formula	system	theory	remark	result
decomposition of surface-bound MoOF to surface-bound MoF and O on Mo(110) already carrying 6.2 O adatoms per nm²	1.12 nm² cell	harmonic transition-state theory on rev-vdW-DF2	this method missed its lab check on clean surfaces' barriers; the layer rearranges into a higher form than its reference, and a lower one may exist; may be too fast, as any rise to the separated fragments isn't counted	base-10 logarithm of the forward reaction rate constant in s⁻¹ at 200 °C 5.7; base-10 logarithm of the forward reaction rate constant in s⁻¹ at 300 °C 6.9; base-10 logarithm of the forward reaction rate constant in s⁻¹ at 400 °C 7.8
surface step Ru(CH2CHCHCH2)* + O* → Ru(CH2CHCHCH)* + OH* on the (10-11) face of ruthenium	-	harmonic transition-state theory on r2SCAN+rVV10//rev-vdW-DF2	the same calculation in rev-vdW-DF2 missed its lab check on barriers	200 °C forward rate constant per site at unit coverages, log10(k/s⁻¹) -0.8; 300 °C forward rate constant per site at unit coverages, log10(k/s⁻¹) 1.6; 400 °C forward rate constant per site at unit coverages, log10(k/s⁻¹) 3.3; common logarithm of the rate constant of the back reaction in s⁻¹ per site, at 300 °C and unit coverages 2.4